Computed values

Within DFT-HSE06, orthorhombic ZnGeAsP [I212121] is found to have a theoretical smallest direct band-gap energy E_g,dir of 1.68 eV. Within DFT-HSE06, Sr3La4O9 [R3] is found to have a theoretical smallest direct band-gap energy E_g,dir of 4.58 eV, a theoretical band-gap energy (incl. SOC) of 4.54 eV, a calculated density of 5.40 g/cm^3 and an energy relative to the most stable decomposition products of 110 meV/atom.